[PBEsol ΔSCF on r²SCAN+rVV10 geometries] bare, unpassivated (0001) surface of the α polymorph of Al₂O₃, F atom (bonded to C; F-C 1.38 Å; one of 2 alike) of intact adsorbed hexafluorobutadiene, adsorbate coverage of 0.73 per nm² (remark: its lab check passed, but had no case like this): binding energy Eb of the fluorine 1s level with respect to the vacuum level of the surface without adsorbates (calibrated to one measured line) = 691.14 eV